DFT results

[rev-vdW-DF2//r2SCAN+rVV10] α-cristobalite SiO2(101) with 4.9 Q3 silanols per nm², etch step (*O)3Si(OH) + HF(g) → (*O)3SiF + H2O(g) (HF replacing OH, with a neighbouring group of the surface as the proton's relay), cell area 1.63 nm² (remark: not checked against measurements): adsorption energy before reaction (negative if bound) = -0.65 eV, reaction energy from the separated reactants to the separated products = -0.21 eV, overall reaction energy at the most favorable site found, separated reactants to separated products = -0.30 eV, reaction energy from the separated reactants to the adsorbed products, before desorption = -0.42 eV, desorption energy (E_des) of the gas-phase product = 0.21 eV